Calculated properties

Calculations on H interstitial in amorphous In-Ga-Zn-O (In:Ga:Zn = 4:1:1) (number of atoms: 174, sample index: 4) with HSE06 (relaxed in HSE06) (remark: a learned potential made the glass; the activation energy is too high, to judge by measurements) yield a migration energy for long-range transport measured from the global-minimum site, charge state +1 of 1.45 eV.
With B2GP-PLYP-D3(BJ)//ωB97X-D3(BJ), we obtain for gaseous TeCl2 (name: tellurium dichloride) (remark: not checked against measurements) a vertical ionization energy of 8.79 eV, an AIE of 8.76 eV, a vertical electron affinity (VEA) of 0.83 eV and a vertical electron detachment energy of the anion of 3.65 eV.
With r2SCAN-D4//ωB97X-D3(BJ), we obtain for the dissociation of MoO$_{2}$Br$_{2}$ into MoOBr$_{2}$ and O in the gas phase (remark: not checked against measurements) an energy required to break the bond at T = 0 K of 6.38 eV.
Calculations on the intermediate in the aqueous oxidation of the Si-H bond of SiH(SiH3)2-H (a cluster model of silicon) by H2O2 with NH3 (3 further explicit waters, etchant at 1 mol/L, its parts already together, multistep oxidation; at this point: adduct) with B3LYP-D4/C-PCM yield a r(Si–H_leaving) of 1.494 Å, a new-bond length d(Si–O) of 1.975 Å and an angle between the newly formed bond and the leaving-group bond of 88 °.
Calculations on palladium at the silicon position in beta-silicon nitride (ground-state structure at each charge state q) with r2SCAN meta-GGA (remark: the spin is unsure; the supercell may bias an open shell's anisotropy; not checked against measurements) yield a minimum eigenvalue of the elastic dipole tensor P(q = -1), electron chemical potential at the VBM (positive for a defect that expands the host) of 14.1 eV, a P$_{2}$ (principal elastic dipole components ordered P$_{1}$ ≤ P$_{2}$ ≤ P$_{3}$, positive = expansive), q = -1, E$_{F}$ = E$_{VBM}$ of 21.6 eV and a maximum principal elastic dipole, charge -1, E$_{F}$ − E$_{VBM}$ = 0 (positive for expansion) of 21.7 eV.
Calculations on Si on Ga's site next to a vacancy of Ga in InGaZnO4 (P2/m) (Ga and Zn ordered in rows, charge -1, spin 1/2, about C1 symmetry, nucleus: Si with 4 O at 1.60 to 1.68 Å, part of the defect, 5.35 Å from the atom with the most spin) with PBEsol on HSE06 geometries (remark: this charge is never the stable one; the isotropic part lacks core polarization) yield a ²⁹Si isotropic hyperfine coupling constant of 0.19 MHz and a ²⁹Si anisotropic HFCC A$_{aniso}$ (A∥ = A$_{iso}$ + 2A_aniso) of -0.07 MHz.
Calculations on a C atom (in C8H21N2Si; bonded to 3 H and C; one of 4 alike) of reacted SiH2(NEt2)2 (split into C8H21N2Si (on Co and Si) and H (on Co)) on pristine CoSi$_{2}$(111) terminated by a complete Si–Co–Si triple layer (surface coverage 0.91 nm⁻²) with RPBE ΔSCF on r2SCAN+rVV10 geometries (remark: its lab check passed, but had no case like this; other products may be lower; the hole is probably overscreened in this small cell) yield a C 1s binding energy (referenced to the Fermi level, calibrated to one measured line) of 285.22 eV.
With transition-state theory on rev-vdW-DF2//r2SCAN+rVV10, we obtain for the reaction Ru(tmm)(CO)3 → Ru(tmm)(CO)2* + CO* (Ru(tmm)(CO)3 = tricarbonyl(trimethylenemethane)ruthenium) at a full inhibitor layer of aniline (bound by aniline → C6H6N* + ½ H2; 2.6 per nm²) on Mo (110), bare (surface cell area 1.54 nm², p = 10 Pa) (remark: not checked against measurements; from a constrained structure, not a true saddle; the inhibitors move aside, over an unknown barrier; the top may be a constrained point on the way into the layer; with estimated vibrations) an Arrhenius activation energy for reaction from the adsorbed state (250 °C) of 1.08 eV, a log10 of the surface reaction rate constant relative to the adsorbed state, k in s⁻¹, T = 250 °C of 0.4, a log10(k_−1/s⁻¹) for the reverse step at 250 °C of 4.5 and a base-10 logarithm of the per-site forward rate in s⁻¹ at 250 °C, assuming no reverse reaction of -9.9.
With HISS, we obtain for N on O's site in amorphous In-Ga-Zn oxide (In:Ga:Zn = 4:2:3) (at an O site originally bonded to Ga at 1.85 Å, Zn at 1.87 Å, In at 2.14 Å) (remark: a learned potential made the glass; not checked against measurements, and a related check on crystals missed; a single hole may be bound too weakly; one site in one model) an effective electron correlation energy (U) of 0.65 eV.
With r2SCAN+rVV10//rev-vdW-DF2, we obtain for Mo(CO)4* → Mo(CO)3* + CO* on the Mo/N-terminated β-Mo2N(001) surface (remark: this method puts whole depositions too far uphill; a bond is so stretched that an adsorbate may be little more than its pieces; a ligand is bound by another atom than usual) an energy change of the surface reaction, each species adsorbed on its own of -0.19 eV.
With a collision-limit estimate on CCSD(T)//PBE0-D3(BJ) with Lindemann falloff, we obtain for the gas-phase reaction CH3CH(CH3)NCHCH3 → CH3CHNCHCH3 + CH3 (remark: not checked against measurements) a log k upper limit (base 10, k in s⁻¹) at 300 °C and 100 Pa N$_{2}$ of -10.2.
Calculations on Y-doped layered hexagonal Al$_{0.75}$Sc$_{0.25}$N (8.33% of cation sites, layers held flat) (Al$_{32}$Sc$_{12}$Y$_{4}$N$_{48}$ SQS supercell, one configuration, coherent with wurtzite (0001) at 0% biaxial strain) with r2SCAN meta-GGA (remark: not checked against measurements) yield an energy above the wurtzite film of 283.4 meV per formula unit.